With DFT-r2SCAN, we obtain for a $\mathrm{Ar_{i}}$ center in NTa (P$\bar{6}$m2) (lowest-energy site, Ar kicks out N and occupies its site, Ar coordinated by 6 Ta and 4 N, host N displaced off-lattice) a nearest Ar–Ta separation of 2.22 Å, a nearest Ar–N separation of 2.24 Å and an Ar–vacancy distance (vacancy on the nearest ideal N site) of 0.23 Å.